Calculated properties

Task: estimate the r2SCAN result for Ca2Pd6P3 in #189.
Answer: nearest neighbours (Pd–P) 2.37 Å and nearest neighbours (Ca–Pd) 2.90 Å

Q: What does r2SCAN give for Rb2Be3S4 in #72?
A: The nearest neighbours (Be–S) is 2.13 Å and the nearest neighbours (Rb–S) is 3.34 Å.

Task: estimate the r2SCAN result for NaBaTbWO6 in #216.
Answer: nearest neighbours (W–O) 1.92 Å, nearest neighbours (Tb–O) 2.24 Å, nearest neighbours (Ba–O) 2.95 Å and nearest neighbours (Na–O) 2.95 Å

Task: estimate the r2SCAN result for MgPdAl in #57.
Answer: nearest neighbours (Pd–Al) 2.52 Å and nearest neighbours (Mg–Pd) 2.78 Å

Q: What does r2SCAN+U give for strontium nickel niobate in #164?
A: The nearest neighbours (Nb–O) is 1.91 Å, the nearest neighbours (Ni–O) is 2.04 Å and the nearest neighbours (Sr–O) is 2.81 Å.

Q: What does r2SCAN give for Sr2Ir12Si7 in #147?
A: The nearest neighbours (Ir–Si) is 2.38 Å and the nearest neighbours (Sr–Si) is 3.10 Å.

Task: estimate the r2SCAN result for SrPtGe2 in #166.
Answer: nearest neighbours (Pt–Ge) 2.57 Å and nearest neighbours (Sr–Ge) 3.16 Å

Task: estimate the r2SCAN result for Y5MgAg4 in #123.
Answer: nearest neighbours (Y–Ag) 3.11 Å and nearest neighbours (Y–Mg) 3.29 Å